DFT results

NdRh6Ge4 in P-6m2 was studied in PBEsol, where its formation energy equals -0.77 eV per atom.
TiWNi2Si4 in P2/m was studied in LAK (remark: doubtful: it includes the strain energy of another functional's geometry), where its formation energy equals -0.20 eV per atom.
SnHg2STe2 in C2/m was studied in PBEsol, where its formation energy equals -0.17 eV per atom.
InSbSe3 in P3m1 was studied in r2SCAN+D3(BJ), where its formation energy equals -0.48 eV per atom.